HSE predicts that a complex of the N interstitial and the H interstitial in monoclinic HfO2 (P2_1/c) (spin-polarized, total moment 1 μB at charge state -1 and 0 μB at charge state -2, not the lowest-energy structure but a metastable one at charge state -2) (remark: one charge is never the lowest (negative U); the same atoms are lower as another defect; the host also self-traps holes; such values missed their lab check) has an emission width at 0 K (hole capture at charge -2) of 0.53 eV.